* orthorhombic intermetallic SrLaCo(100) [Cmcm], 3.9-Å-thick slab: DFT-PBEsol (remark: doubtful: a label or description may not fit the structure that was computed) workfunction 2.7 eV
* hexagonal intermetallic Ba₂Ag₃In₆(10-10) [P-62m], 14.9-Å-thick slab: hybrid DFT (HSE06) workfunction 3.0 eV
* monoclinic intermetallic Nb₄Pt(001) [C2/m], 8.2-Å-thick slab: TASK workfunction 3.2 eV
* monoclinic intermetallic Ca₂PtAu(010) [P2₁/m], 6.6-Å-thick slab: DFT-PBEsol workfunction 3.3 eV
* PtCuAl4 [C2/m], (001) surface, 21.1 Å film: hybrid DFT (HSE06) workfunction 4.5 eV
* CoPt3Se8 [R-3m], sheet, 2 layers: hybrid DFT (HSE06) workfunction 5.9 eV
* CoNi3Cu4 [R3m], (11-20) surface, 3.7 Å film: DFT-PBEsol workfunction 4.6 eV
* ScRu2Bi [Fm-3m], (110) surface, 6.8 Å film: DFT-PBEsol workfunction 4.1 eV
* Heusler Pd₂ScSn(110) [Fm-3m], 9.2-Å-thick slab: hybrid DFT (HSE06) workfunction 4.0 eV
* tetragonal HfNbTi₃C₅ (hafnium niobium titanium carbide) [I4mm], (110) slab, 4.4-Å-thick slab: r²SCAN+D3(BJ)-ATM+SOC workfunction 3.5 eV
* trigonal K₂AlF₆ (potassium aluminum fluoride) [P-3m1], (11-20) slab, 11.2-Å-thick slab: SG4 workfunction 8.0 eV
* VPd [P4/nmm], (100) surface, 13.8 Å film: DFT-PBEsol workfunction 4.3 eV
* monoclinic intermetallic LaZnGa₃(001) [P2₁/m], 11.4-Å-thick slab: DFT-PBEsol workfunction 4.5 eV
* intermetallic Pd₂AgCu₃, thin (101)-oriented layer, ~8 Å thick ({310} of the parent cubic lattice): DFT (LDA) workfunction 4.8 eV
* ScSbSe [P4/nmm], (110) surface, 13.4 Å film: DFT (LDA) workfunction 4.0 eV
* Cu4Zn4Al [I4/mmm], (100) surface, 7.8 Å film: DFT-PBEsol workfunction 4.3 eV